DFT results

Task: estimate the r²SCAN+rVV10 result for the ligand transfer F* + SiHCl(CH3)2 → Cl* + SiHF(CH3)2, which hands Cl to a top Y atom (originally bonded to 3 O and 3 F) on fluorinated bixbyite Y2O3(111), with 3.1 F per nm² (1.94 nm² cell).
Answer: net Bader charge on the reacting Y atom at the saddle point 2.24 e, net Bader charge on the reacting F atom at the saddle point -0.90 e, net Bader charge on the reacting Si atom at the saddle point 2.92 e and net Bader charge on the reacting Cl atom at the saddle point -0.76 e